Calculated properties

* *SiFI → *SiF + *I on TaSi2(10-12) (Si-terminated): rev-vdW-DF2 (remark: this method missed its lab check) forward barrier Ea,fwd, referenced to the adsorbed reactant 0.10 eV
* reaction C2H6* → 2 CH3* on Mo/N-terminated β-Mo2N(001): r²SCAN+rVV10//rev-vdW-DF2 (remark: the same calculation in rev-vdW-DF2 missed its lab check) forward barrier Ea,fwd, referenced to the adsorbed reactant 2.44 eV, transition-state energy relative to the gas-phase reactant 2.01 eV
* the reaction cyclo[CCHCH(O)CH2CH2CH]* → cyclo[CCCH2CH2CH(O)CH]* + H* on Ru(0001): optB88-vdW//rev-vdW-DF2 (remark: the same calculation in rev-vdW-DF2 missed its lab check) forward barrier Ea,fwd, referenced to the adsorbed reactant 0.53 eV
* SiClI2(ads) → SiClI(ads) + I(ads) on C54-TiSi2(131) (Si/Ti termination, a < b < c): r²SCAN+rVV10//rev-vdW-DF2 (remark: the same calculation in rev-vdW-DF2 missed its lab check) forward barrier Ea,fwd, referenced to the adsorbed reactant 0.05 eV
* the reaction Ni(CH3NC(CH2)NCH3)* → Ni* + CH3NC(CH2)NCH3* on Si-terminated NiSi2(111): r²SCAN+rVV10//rev-vdW-DF2 (remark: the same calculation in rev-vdW-DF2 missed its lab check) forward barrier Ea,fwd, referenced to the adsorbed reactant 0.92 eV
* reaction Ta(N(CH3)2)3(NH3)* → Ta(N(CH3)2)2(NH3)* + N(CH3)2* on N-terminated ε-TaN(10-11): RPBE//rev-vdW-DF2 forward barrier Ea,fwd, referenced to the adsorbed reactant 0.38 eV
* BNB* → BN* + B* on Mo(110): rev-vdW-DF2 (remark: this method missed its lab check) forward barrier Ea,fwd, referenced to the adsorbed reactant 1.14 eV
* the reaction Ir(Me-amd)(CO)2* → Ir(Me-amd)(CO)* + CO* on Al/Ir-terminated IrAl(110), Me-amd: N,N'-dimethylacetamidinate: r²SCAN+rVV10//rev-vdW-DF2 (remark: the same calculation in rev-vdW-DF2 missed its lab check) forward barrier Ea,fwd, referenced to the adsorbed reactant 0.37 eV, transition-state energy relative to the gas-phase reactant -3.11 eV
* Hf(HI)(NH)* fragmentation step giving Hf(NH)* + HI* on a HfN(100) slab with an Hf/N mixed termination: RPBE//rev-vdW-DF2 (remark: the program warned about an electronic state; freeing the products takes more than this barrier; a reactant or product has no intact minimum; further bonds break past the saddle) forward barrier Ea,fwd, referenced to the adsorbed reactant 0.46 eV
* the reaction CH3CHC* → CH2CHC* + H* on Al/Sc-terminated Al3Sc(111): r²SCAN+rVV10//rev-vdW-DF2 (remark: the same calculation in rev-vdW-DF2 missed its lab check) forward barrier Ea,fwd, referenced to the adsorbed reactant 0.78 eV
* decomposition of adsorbed Al(acac) to adsorbed Al and adsorbed acac on the (111) surface of rhodium, acac: acetylacetonate: r²SCAN+rVV10//rev-vdW-DF2 (remark: the same calculation in rev-vdW-DF2 missed its lab check; the slab's lower magnetic state isn't used) forward barrier Ea,fwd, referenced to the adsorbed reactant 1.63 eV
* splitting of adsorbed SiCl2N(C(CH3)(NCH3))(CH3) into surface-bound SiCl2 and N,N'-dimethylacetamidinate fragments on the CoSi2(111) face terminated by silicon, Me-amd: N,N'-dimethylacetamidinate: optB88-vdW//rev-vdW-DF2 (remark: the same calculation in rev-vdW-DF2 missed its lab check) forward barrier Ea,fwd, referenced to the adsorbed reactant 0.80 eV
* splitting of surface-bound BN into adsorbed boron and nitrogen atoms on Al-terminated RuAl(100): optB88-vdW//rev-vdW-DF2 (remark: the same calculation in rev-vdW-DF2 missed its lab check) forward barrier Ea,fwd, referenced to the adsorbed reactant 2.28 eV
* elementary step *SiIOC(CH3)(CHC(CH3)(O)) → *SiOC(CH3)(CHC(CH3)(O)) + *I on the Si termination of PtSi(011) (cell axes b < a < c): RPBE//rev-vdW-DF2 forward barrier Ea,fwd, referenced to the adsorbed reactant 0.42 eV
* CH3C(CH)O* ⟶ CH3C(C)O* + H* at the Si-terminated (011) facet of RhSi (MnP structure type, lattice constants b < a < c): r²SCAN+rVV10//rev-vdW-DF2 (remark: the same calculation in rev-vdW-DF2 missed its lab check) forward barrier Ea,fwd, referenced to the adsorbed reactant 1.44 eV
* elementary step Al(CH3)BrCl* → AlBrCl* + CH3* on Al-terminated γ-phase TiAl(110): r²SCAN+rVV10//rev-vdW-DF2 (remark: the same calculation in rev-vdW-DF2 missed its lab check; the slab's lower magnetic state isn't used) forward barrier Ea,fwd, referenced to the adsorbed reactant 0.35 eV, transition-state energy relative to the gas-phase reactant -1.55 eV
* HCN_ads → CH_ads + N_ads on aluminum-terminated theta-phase CuAl2(001): rev-vdW-DF2 (remark: this method missed its lab check; the surface itself rearranges) forward barrier Ea,fwd, referenced to the adsorbed reactant 0.98 eV
* WOI* → WI* + O* on W(110): rev-vdW-DF2 (remark: this method missed its lab check) forward barrier Ea,fwd, referenced to the adsorbed reactant 0.81 eV
* CH3C* → CH2C* + H* on Si-terminated TiSi(210) (b < c < a): optB88-vdW//rev-vdW-DF2 (remark: the same calculation in rev-vdW-DF2 missed its lab check) forward barrier Ea,fwd, referenced to the adsorbed reactant 0.64 eV
* reaction Ir(EtCp)(cod)* → Ir(cyclo[C(CHCH3)CHCHCHCH])(cod)* + H* on Ir(111) precovered with 3.7 NH per nm², 1.61 nm² cell, cod: 1,5-cyclooctadiene: RPBE//rev-vdW-DF2 (remark: the search may have missed a lower arrangement of the layer; the reactant is unbound in this method, so this means little) forward barrier Ea,fwd, referenced to the adsorbed reactant 1.51 eV
* the reaction SiH2SiH2* → 2 SiH2* on Mo/Si-terminated tetragonal MoSi2(110): r²SCAN+rVV10//rev-vdW-DF2 (remark: the same calculation in rev-vdW-DF2 missed its lab check) forward barrier Ea,fwd, referenced to the adsorbed reactant 0.51 eV
* the reaction Co(PF3)4* → Co(PF3)3* + PF3* on Al/Co-terminated CoAl(110): rev-vdW-DF2 (remark: this method missed its lab check) forward barrier Ea,fwd, referenced to the adsorbed reactant 0.31 eV
* *CHOH → *COH + *H on NbSi2(10-12) (Si-terminated): optB88-vdW//rev-vdW-DF2 (remark: the same calculation in rev-vdW-DF2 missed its lab check; the surface itself rearranges) forward barrier Ea,fwd, referenced to the adsorbed reactant 0.81 eV
* reaction Cu(dmap)2* → Cu(dmap)* + dmap* on Cu(111), dmap: 1-dimethylamino-2-propoxide: RPBE//rev-vdW-DF2 (remark: the saddle has no imaginary mode on a rigid slab) forward barrier Ea,fwd, referenced to the adsorbed reactant 0.59 eV, transition-state energy relative to the gas-phase reactant 0.62 eV